bixbyite In2O3 (Ia-3, #206), indium-site gallium adjacent to an oxygen interstitial (Ga_In–O_i), in its lowest form at each charge | HSE (remark: the supercell may bias an open shell's anisotropy; not checked against measurements) | hydrostatic strain-induced shift in formation energy for charge state q = +1 at ΔV/V = -1.5%, with EF at the valence band maximum: 24 meV | hydrostatic strain-induced shift in formation energy for charge state q = +1 at ΔV/V = +1.5%, with EF at the valence band maximum: -27 meV | formation energy shift for q = +1 at EF = EV under -2% in-plane biaxial strain on (001), energetically preferred orientation: -11 meV | formation energy shift for q = +1 at EF = EV under +2% in-plane biaxial strain on (001), energetically preferred orientation: -52 meV | change in defect formation energy at -1% strain under uniaxial stress along [110] for charge state +1, most favorable orientation, Fermi level at the VBM: -30 meV | change in defect formation energy at +1% strain under uniaxial stress along [110] for charge state +1, most favorable orientation, Fermi level at the VBM: -56 meV
2H-AlN, aluminum-site beryllium adjacent to aluminum-site germanium (BeAl–GeAl), in its lowest form at each charge | HSE (remark: not checked against measurements) | hydrostatic strain-induced shift in formation energy for charge state q = +1 at ΔV/V = -1.5%, with EF at the valence band maximum: -30 meV | hydrostatic strain-induced shift in formation energy for charge state q = +1 at ΔV/V = +1.5%, with EF at the valence band maximum: 25 meV | formation enthalpy change of the defect in charge state +1 with -2% equibiaxial strain in the (001) plane, Fermi energy at the valence-band edge: -320 meV | formation enthalpy change of the defect in charge state +1 with +2% equibiaxial strain in the (001) plane, Fermi energy at the valence-band edge: 316 meV | change in defect formation energy at -1% strain under uniaxial stress along [100] for charge state +1, most favorable orientation, Fermi level at the VBM: -64 meV | change in defect formation energy at +1% strain under uniaxial stress along [100] for charge state +1, most favorable orientation, Fermi level at the VBM: 56 meV
BN (F-43m, #216), boron-site carbon adjacent to nitrogen-site sulfur (CB–SN), in its lowest form at each charge | HSE (remark: not checked against measurements) | hydrostatic strain-induced shift in formation energy for charge state q = +1 at ΔV/V = -1.5%, with EF at the valence band maximum: 355 meV | hydrostatic strain-induced shift in formation energy for charge state q = +1 at ΔV/V = +1.5%, with EF at the valence band maximum: -347 meV | formation energy shift for q = +1 at EF = EV under -2% in-plane biaxial strain on (001), energetically preferred orientation: 837 meV | formation energy shift for q = +1 at EF = EV under +2% in-plane biaxial strain on (001), energetically preferred orientation: -547 meV | change in defect formation energy at -1% strain under uniaxial stress along [110] for charge state +1, most favorable orientation, Fermi level at the VBM: 198 meV | change in defect formation energy at +1% strain under uniaxial stress along [110] for charge state +1, most favorable orientation, Fermi level at the VBM: -182 meV
4H-SiC (P6_3mc, #186), carbon-site chlorine adjacent to silicon-site phosphorus (ClC–PSi), in its lowest form at each charge | HSE (remark: not checked against measurements) | ΔEf (q = 0) at a hydrostatic volume change ΔV/V0 = -1.5%: 267 meV | ΔEf (q = 0) at a hydrostatic volume change ΔV/V0 = +1.5%: -265 meV | strain-induced shift in formation energy under -2% in-plane biaxial strain on (001), charge state q = 0: 476 meV | strain-induced shift in formation energy under +2% in-plane biaxial strain on (001), charge state q = 0: -568 meV | change in defect formation energy at -1% strain under uniaxial stress along [100] for charge state 0, most favorable orientation: 65 meV | change in defect formation energy at +1% strain under uniaxial stress along [100] for charge state 0, most favorable orientation: -129 meV